Q: What does DFT (r2SCAN) give for Ca2Ag3InAl4 (P-4m2)?
A: The average Bader volume per Ca atom is 15.0 Å3, the average Bader volume per Ag atom is 30.9 Å3, the average Bader volume per In atom is 28.1 Å3 and the average Bader volume per Al atom is 15.5 Å3.

Q: What does r2SCAN+U give for K2FeF6 (C2/m)?
A: The average Bader volume per K atom is 18.1 Å3, the average Bader volume per Fe atom is 6.3 Å3 and the average Bader volume per F atom is 14.0 Å3.

Task: estimate the DFT (r2SCAN) result for orthorhombic RhAsS (No. 29).
Answer: average Bader volume per Rh atom 15.3 Å3, average Bader volume per As atom 16.3 Å3 and average Bader volume per S atom 17.4 Å3

Q: What does r2SCAN+rVV10 give for monoclinic Ba₂SnP₂ (No. 14)?
A: The average Bader volume per Ba atom is 28.3 Å3, the average Bader volume per Sn atom is 27.7 Å3 and the average Bader volume per P atom is 36.5 Å3.

Task: estimate the DFT (r2SCAN) result for tetragonal Ta₅VFe₄ (No. 123).
Answer: average Bader volume per Ta atom 15.5 Å3, average Bader volume per V atom 12.1 Å3 and average Bader volume per Fe atom 14.2 Å3

Task: estimate the DFT (r2SCAN) result for monoclinic CaBO₂(OH) (No. 4).
Answer: average Bader volume per Ca atom 11.7 Å3, average Bader volume per H atom 1.8 Å3, average Bader volume per B atom 1.6 Å3 and average Bader volume per O atom 16.4 Å3

Task: estimate the DFT (r2SCAN) result for V3Cr2Ga3 (Imm2).
Answer: average Bader volume per V atom 12.0 Å3, average Bader volume per Cr atom 13.3 Å3 and average Bader volume per Ga atom 16.9 Å3

Q: What does DFT (r2SCAN) give for rhombohedral Sr₃Pd₈Cu (No. 160)?
A: The average Bader volume per Sr atom is 17.4 Å3, the average Bader volume per Pd atom is 20.3 Å3 and the average Bader volume per Cu atom is 17.2 Å3.

Task: estimate the DFT (r2SCAN) result for monoclinic Zr₄In₅Al₂ (No. 10).
Answer: average Bader volume per Zr atom 17.7 Å3, average Bader volume per In atom 25.0 Å3 and average Bader volume per Al atom 18.8 Å3

Q: What does DFT (r2SCAN) give for orthorhombic ZrCu₆Al₆ (No. 71)?
A: The average Bader volume per Zr atom is 15.7 Å3, the average Bader volume per Cu atom is 16.4 Å3 and the average Bader volume per Al atom is 10.9 Å3.

Q: What does r2SCAN+rVV10 give for triclinic C₁₁H₈N₂ (No. 2)?
A: The average Bader volume per C atom is 10.1 Å3, the average Bader volume per H atom is 6.4 Å3 and the average Bader volume per N atom is 21.8 Å3.

Q: What does r2SCAN+U give for Sr4CrRe2O12 (R-3m)?
A: The average Bader volume per Sr atom is 15.5 Å3, the average Bader volume per Cr atom is 7.4 Å3, the average Bader volume per Re atom is 8.8 Å3 and the average Bader volume per O atom is 12.2 Å3.